Within r2SCAN+rVV10, a surface Ti atom (bonded to 5 O, and to Cl of the adsorbate; 0.8 Å below the adsorbate-free surface's top heavy atom; one of 2 alike) beside reacted SiHCl3 (split into Cl2HSi (on O and Ti) and Cl (on Ti)) on bare anatase TiO2(101) (coverage 0.86 per nm²) (remark: other products may be lower) is found to have a smallest bonded Ti–O distance of 1.80 angstrom, a distance from Ti to its farthest bonded O neighbor of 2.05 angstrom and a Ti(surface)-Cl(adsorbate) bond distance of 2.89 angstrom.